Calculated properties

DFT-r2SCAN gives lead selenate (PbSeO4) (Pmn2_1) a magnetic moment of 0.0 μB/atom.
DFT-PBEsol gives KLi4Sb4 (Immm) a magnetic moment of 0.0 μB/atom.
r²SCAN+rVV10 predicts that RbHgCl (P4/nmm) has a magnetic moment of 0.0 μB/atom.
r²SCAN+D4 predicts that selenium tetrabromide (SeBr4) (I4/mmm) has a magnetic moment of 0.0 μB/atom.
DFT-r2SCAN predicts that NaPt2H6 (P4/mmm) has a magnetic moment of 0.0 μB/atom.
DFT-r2SCAN gives SrPt3Ga2 (P6/mmm) a magnetic moment of 0.0 μB/atom.
DFT-r2SCAN predicts that thorium disulfide (ThS2) (P-62m) has a magnetic moment of 0.0 μB/atom.
r²SCAN+rVV10 gives LiAlGe2As4 (I-4) a magnetic moment of 0.0 μB/atom.
rev-vdW-DF2 gives TlIF (C2/m) a magnetic moment of 0.0 μB/atom.
DFT-r2SCAN gives Pb2B2O5 (C2/c) a magnetic moment of 0.0 μB/atom.
DFT-r2SCAN predicts that LaZrTaO6 (P321) has a magnetic moment of 0.0 μB/atom.
r²SCAN+rVV10 gives Sc3AlO (Cmcm) a magnetic moment of 0.0 μB/atom.
r²SCAN+rVV10 predicts that ScTeCl (P4_2/mmc) has a magnetic moment of 0.0 μB/atom.
vdW-DF3-opt2 predicts that SO4Cl2 (C2) has a magnetic moment of 0.0 μB/atom.
DFT-r2SCAN gives Zn5Ga (Cmmm) a magnetic moment of 0.0 μB/atom.
DFT-r2SCAN gives LaRh3C (Pm-3m) a magnetic moment of 0.0 μB/atom.